First-principles data

Cs$_{2}$Li$_{2}$ThSe$_{4}$ [C2/m] by r²SCAN+rVV10 => mean electron mass 0.82 m_e
Ba2TaAs3 [Cmce] by r²SCAN+rVV10 => mean electron mass 0.32 m_e
LiNiOF$_{2}$ [P2$_{1}$/c] by r²SCAN+U => mean electron mass 5.60 m_e
Tl$_{2}$Sn$_{2}$Si$_{2}$O$_{7}$ [P$\bar{3}$m1] by r2SCAN => mean electron mass 0.48 m_e
Rb$_{4}$CrSe$_{4}$ [P4$_{2}$/nmc] by r²SCAN+rVV10 => mean electron mass 3.00 m_e
Cu$_{2}$MnHfS$_{4}$ [I$\bar{4}$2m] by r2SCAN => mean electron mass 1.50 m_e
Sr$_{2}$Bi$_{2}$O$_{2}$S$_{3}$ [C2/m] by r2SCAN => mean electron mass 0.45 m_e
NaPbSI [R3m] by r²SCAN+rVV10 => mean electron mass 0.48 m_e
KSiF5 [Imm2] by r2SCAN => mean electron mass 0.64 m_e
Li$_{3}$TbHo$_{2}$Se$_{6}$ [C2/m] by r2SCAN => mean electron mass 0.44 m_e
C$_{9}$H$_{9}$N$_{3}$O$_{4}$ [P$\bar{1}$] by r²SCAN+rVV10 => mean electron mass 7.20 m_e
Cs$_{2}$NaDyBr$_{6}$ [Fm$\bar{3}$m] by r²SCAN+rVV10 => mean electron mass 1.50 m_e
La$_{2}$Sb$_{2}$O$_{7}$ [P1] by r2SCAN => mean electron mass 0.71 m_e
C$_{14}$H$_{14}$Mn$_{2}$N$_{2}$O$_{16}$P$_{2}$ [P$\bar{1}$] by r²SCAN+rVV10 => mean electron mass 2.30 m_e
Rb$_{2}$AgBi [Cmcm] by r²SCAN+rVV10 => mean electron mass 0.21 m_e
Ca$_{2}$Mg$_{2}$Bi$_{3}$ [C2/m] by r²SCAN+rVV10 => mean electron mass 0.22 m_e
Tl$_{2}$HfCl$_{6}$ [Fm$\bar{3}$m] by r²SCAN+rVV10 => mean electron mass 2.10 m_e
Fr$_{2}$Rh$_{3}$Se$_{4}$ [Fmmm] by r²SCAN+rVV10 => mean electron mass 4.00 m_e
C$_{7}$H$_{10}$N$_{2}$O$_{2}$ [P$\bar{1}$] by r²SCAN+rVV10 => mean electron mass 8.30 m_e
Rb$_{3}$TeO$_{4}$F [P$\bar{4}$3m] by r2SCAN => mean electron mass 0.75 m_e
CsOsC$_{3}$O$_{3}$Cl$_{3}$ [P2$_{1}$/c] by r2SCAN => mean electron mass 14.00 m_e
ZnInMoF$_{6}$ [P312] by r²SCAN+U => mean electron mass 0.99 m_e
YInS$_{3}$ [P2$_{1}$/m] by r²SCAN+rVV10 => mean electron mass 0.70 m_e
orthorhombic K₃TbGe₃O₈(OH)₂ [Pnma, #62] by r2SCAN => mean electron mass 0.48 m_e
Cs$_{2}$HoYSe$_{4}$ [P2/m] by r²SCAN+rVV10 => mean electron mass 0.47 m_e
Y$_{2}$GeNbN$_{5}$ [Cmc2$_{1}$] by r2SCAN => mean electron mass 0.47 m_e
Cs$_{2}$HfI$_{2}$Br$_{4}$ [I4/mmm] by r²SCAN+rVV10 => mean electron mass 1.40 m_e
Ba$_{2}$GeAsN [P2$_{1}$/m] by r²SCAN+rVV10 => mean electron mass 0.27 m_e
LaUSe$_{4}$ [C2/m] by r²SCAN+rVV10 => mean electron mass 7.50 m_e
PbTiO$_{3}$ [R$\bar{3}$] by r2SCAN => mean electron mass 1.10 m_e
B [Pnnm] by r2SCAN => mean electron mass 0.52 m_e; vs measured: B (β-rhombohedral, R-3m): electron mass 4.5 m_e
SrIr$_{2}$P$_{2}$ [P3$_{2}$21] by r2SCAN => mean electron mass 0.77 m_e